{"compound": "the gas-phase dissociative electron attachment e⁻ + HfCl(NH2)3 → Hf(NH2)3 + Cl⁻", "method": "r2SCAN-D4//ωB97X-D3(BJ)", "remark": "not checked against measurements", "0 K thermochemical limit for the reaction [eV]": 1.90}
{"compound": "β-N₄Si₃", "space_group": "P6₃/m", "system": "Pt interstitial, charge 0, atom: Pt with 9 N at 2.37 to 2.92 Å and 5 Si at 2.67 to 3.06 Å, part of the defect", "method": "DFT (r2SCAN)", "ground-state Bader charge of Pt [e]": -0.19}